DFT results

Q: What does DFT-r2SCAN give for palladium incorporated on the cobalt sublattice in Mn2CoAl (space group F-43m, no. 216) (1 in 8) (remark: doubtful: the run may have ended in a false, metastable or unconverged electronic or spin state)?
A: The lattice parameter a is 5.950 Å, the mean dopant-site bond length (CN = 8) is 2.640 Å and the relative variation of the volume per atom is 2.147 %.